| compound | symmetry | case | theory | average DOS within approximately ±0.2 eV of the Fermi level [states/eV per atom] | strain energy [meV per atom] | ⟨σ∥⟩ (tension positive) [GPa] |
|---|---|---|---|---|---|---|
| Co3NiC2 | Pm, #6 | -2.4% biaxial strain in the (001) plane | RPBE | 0.706 | 10.61 | -7.299 |